Computed values

Within r2SCAN, Gd₃YAl₄O₁₂ (Pm, monoclinic) is found to have a formation energy per atom of -3.59 eV per atom.

Ba₂FeRuO₆ (Fm3̄m, cubic) was studied in r2SCAN+U, where its avg. Bader vol. (Ba) equals 20.4 Å³, its avg. Bader vol. (Fe) equals 7.6 Å³, its avg. Bader vol. (Ru) equals 9.7 Å³ and its avg. Bader vol. (O) equals 11.8 Å³.